| crystal | system | method | remark | screening function Φ(R = 0.3 Å) | screening function Φ(R = 0.35 Å) | screening function Φ(R = 0.4 Å) | screening function Φ(R = 0.45 Å) | screening function Φ(R = 0.5 Å) | screening function Φ(R = 0.6 Å) |
|---|---|---|---|---|---|---|---|---|---|
| isolated Ca⁰–Au⁰ atom pair | lowest electronic state found, interaction energy divided by the bare nuclear Coulomb repulsion | scalar-relativistic r2SCAN | not checked against measurements | 0.119 | 0.0931 | 0.0733 | 0.0582 | 0.0469 | 0.0316 |